According to PET-OMat-S (machine-learned potential), La2PAs (#166) (remark: without LO-TO splitting) has a maximum zone-center phonon frequency (no LO-TO splitting) of 225 cm-1.